DFT-PBE run on Cs2KGdH6 (#225) finished: ΔH_f = -0.26 eV per atom
r2SCAN+U+rVV10 run on TlMnCrI6 (P-31c) finished: ΔH_f = -0.54 eV per atom
r2SCAN+rVV10 run on NbPb7S2 (#187) finished: ΔH_f = -0.40 eV per atom
DFT-PBE run on KTi4O8 (I4/m) finished: ΔH_f = -2.91 eV per atom
r2SCAN+rVV10 run on Rb3AuTe (#63) finished: ΔH_f = -0.73 eV per atom
r2SCAN+rVV10 run on RbK4Cl5 (Cmmm) finished: ΔH_f = -2.24 eV per atom
r2SCAN+rVV10 run on LiFeI4 (I-4) finished: ΔH_f = -0.65 eV per atom
DFT-r2SCAN run on NiGa3 (#63) finished: ΔH_f = -0.19 eV per atom
DFT-PBE run on LuIrC (P213) finished: ΔH_f = -0.41 eV per atom
DFT-r2SCAN run on Ra2GdBiO6 (#186) finished: ΔH_f = -2.47 eV per atom
HSE06+D3 run on Sr2Cd3I10 (#166) finished: ΔH_f = -1.14 eV per atom
DFT-r2SCAN run on RhSn4 (#166) finished: ΔH_f = -0.15 eV per atom
DFT-r2SCAN run on Sr2CaNbN3 (#11) finished: ΔH_f = -1.10 eV per atom
rev-vdW-DF2 run on (Br2)(NH3)2 (#166) finished: ΔH_f = -0.28 eV per atom [experiment: (Br2)(NH3)2 (solid): formation enthalpy = -64.8 kcal/mol (298 K)]
DFT-r2SCAN run on ReTc2O6 (P21) finished: ΔH_f = -1.61 eV per atom
DFT-HSE06 run on dichromium pentoxide (#12) finished: ΔH_f = -1.56 eV per atom